Compound & Symmetry & System & Theory & Remark & Result \\
\hline
Ba$_{2}$ZrPdO$_{6}$ & #225 & - & DFT (PBEsol) & doubtful & m$_{e}$* 0.38 m_0 \\
MgGa2As2O7 & R32 & - & TASK & - & m$_{e}$* 1.65 m_0 \\
Ta$_{3}$In & #123 & (100) biaxial strain, ε = +2.4% & DFT (PBEsol) & without LO-TO splitting & top zone-centre optical mode 178 cm-1 \\
ThCr2Si2-type LaNi$_{2}$As$_{2}$ & - & - & HSEsol & - & N(E) within ~0.2 eV of E$_{F}$ 0.289 states/eV per atom \\